Calculated properties

According to RPA@r²SCAN, C1 F1 Sr1 (space group #12) has an enthalpy of formation of -2.20 eV/atom.
According to MS2, I4 Na2 Pb1 (space group #74) (Imma order with 62% unlike pairs) (remark: doubtful: it includes the strain energy of another functional's geometry) has an enthalpy of formation of -1.10 eV/atom.
According to HSE06, Cr2 Fe1 Pt9 (space group #123) has an enthalpy of formation of -0.41 eV/atom.
At the HSE06 level, Ti6MoFe (space group I4/mmm) (remark: doubtful: it includes the strain energy of another functional's geometry) shows an enthalpy of formation of 0.09 eV/atom.
According to MS-PBEl, Ag2 Al1 Hg1 Sc4 (space group #166) (remark: doubtful: it includes the strain energy of another functional's geometry) has an enthalpy of formation of -0.46 eV/atom.
According to PBEsol, Fe8 Pt1 (space group #139) (spins ferromagnetic) has an enthalpy of formation of -0.01 eV/atom.
At the WC level, As1 Pb1 Pd5 (space group #123) (remark: doubtful: it includes the strain energy of another functional's geometry) shows an enthalpy of formation of -0.31 eV/atom.
At the r²SCAN+rVV10 level, Mn2 S8 Ti1 V1 (space group #1) shows an enthalpy of formation of -1.11 eV/atom.
At the PET-MAD-S 1.6 (machine-learned potential) level, Ti2Pt3 (space group Cmcm) shows an enthalpy of formation of -1.00 eV/atom.
At the PBEsol level, In3Ga2P2As3 (space group Imm2) shows an enthalpy of formation of -0.23 eV/atom.
According to rev-vdW-DF2, Ge5 S2 Se4 Te4 (space group #156) has an enthalpy of formation of -0.07 eV/atom.
According to RPA@r²SCAN, Ge1 Li1 Na1 O6 Te1 (space group #146) has an enthalpy of formation of -1.75 eV/atom.
At the HSE06 level, Pd1 Pt3 Si4 (space group #9) (remark: doubtful: it includes the strain energy of another functional's geometry) shows an enthalpy of formation of -0.77 eV/atom.
At the PET-OMAD-S (machine-learned potential) level, Bi1 Hf1 (space group #194) shows an enthalpy of formation of -0.07 eV/atom.
At the LDA level, Be1 Cu2 Ge1 S4 (space group #82) shows an enthalpy of formation of -0.65 eV/atom.
According to MACE-MPA-0 (machine-learned potential), Cr1 Hf1 N6 Zr4 (space group #12) has an enthalpy of formation of -1.31 eV/atom.
According to MACE-MPA-0 (machine-learned potential), Bi1 Mn2 Sb3 (space group #42) has an enthalpy of formation of 0.10 eV/atom.
At the PBEsol level, Ga1 Mn2 O6 V1 (space group #146) shows an enthalpy of formation of -1.89 eV/atom.
At the SevenNet-l3i5 (machine-learned potential) level, F7 In1 K1 Tl1 (space group #71) (Imm2 order with 100% unlike pairs) shows an enthalpy of formation of -2.37 eV/atom.
At the HSE06 level, S1 Te3 Ti1 V1 (space group #156) (remark: doubtful: it includes the strain energy of another functional's geometry) shows an enthalpy of formation of -0.82 eV/atom.
According to vdW-DF-C09, C24H12F6 (space group P-1) (remark: doubtful: it includes the strain energy of another functional's geometry) has an enthalpy of formation of -0.12 eV/atom.
According to r2SCAN, Mg8 S3 Se4 Te1 (space group #123) has an enthalpy of formation of -1.44 eV/atom.
At the MACE-MPA-0 (machine-learned potential) level, AgCd2InS4 (space group Cm) shows an enthalpy of formation of -0.52 eV/atom.
At the r2SCAN level, Hf1 Po1 (space group #194) shows an enthalpy of formation of -0.17 eV/atom.
According to MACE-MPA-0 (machine-learned potential), Li2CdGeS3Te (space group Cm) has an enthalpy of formation of -0.75 eV/atom.
According to PET-OMAD-S+D3(BJ) (machine-learned potential), CdHg3S4 (space group R3m) has an enthalpy of formation of -0.34 eV/atom.
At the BLYP level, Ba4 Bi1 O6 (space group #167) (remark: doubtful: it includes the strain energy of another functional's geometry) shows an enthalpy of formation of -2.37 eV/atom.
At the RPA@r²SCAN level, Al1 Ga1 N2 (space group #186) shows an enthalpy of formation of -0.83 eV/atom.
According to rSCAN, Sn4Ge4SeSTe6 (space group P-1) (remark: doubtful: it includes the strain energy of another functional's geometry) has an enthalpy of formation of -0.14 eV/atom.
According to PBEsol, stillwellite-type PbBPO5 has an enthalpy of formation of -2.14 eV/atom.
According to vdW-DF-C09, O10 P3 Pb2 (space group #8) (remark: doubtful: it includes the strain energy of another functional's geometry) has an enthalpy of formation of -1.90 eV/atom.
According to PBEsol, Ag8 Cu1 In3 (space group #156) has an enthalpy of formation of 0.08 eV/atom.